AsGa$_{4}$In$_{3}$Sb$_{6}$ (space group Cm) was studied in HSE06, where its computed gap between filled and empty levels equals 0.000 eV.
CGaNi$_{3}$ (space group R$\bar{3}$m) was studied in PBEsol+DMFT, where its largest lasting moment of a d shell in the paramagnet equals 0.058 μB, its largest instantaneous moment of a d shell equals 1.038 μB and its mass enhancement of the quasiparticles equals 1.226.